First-principles data

crystal & symmetry & system & method & remark & density of states N(E) averaged over approximately E_F ± 0.4 eV [states/eV per atom] \\
\hline
NiCuSn2 & Pmma, No. 51 & neutral point defect V_Ni, 32 atoms per supercell & r2SCAN+rVV10 & - & 0.449 \\
TiCoAl & P63/mmc & - & DFT-LDA & doubtful: the average over energy may be far from the value at the Fermi level itself, and can even change the other way & 0.391 \\
AgPd5Cd2 & I4/mmm & - & DFT-LDA & - & 0.643 \\
Be3Nb & R-3m, No. 166 & point defect Hf_Nb (16-fold site), 1 out of 12 & AM05 & doubtful: the average over energy may be far from the value at the Fermi level itself, and can even change the other way & 0.351 \\
SrAu2ZnSn & I-4m2, No. 119 & neutral point defect Sn_Au, 25 atoms per supercell & rev-vdW-DF2 & - & 0.424 \\
Zr10IrSb5 & C2, No. 5 & neutral point defect V_Sb (next to 2 Ir and 8 Zr), 32 atoms per supercell & GGA-PBEsol & - & 0.895 \\
MgCu2Zn4 & I4/mmm & - & DFT-LDA & - & 0.295 \\
La9Ru4In5 & I4/mmm & Zn substituting for In (8-fold site), 1 in 10 & BEEF-vdW & - & 0.844 \\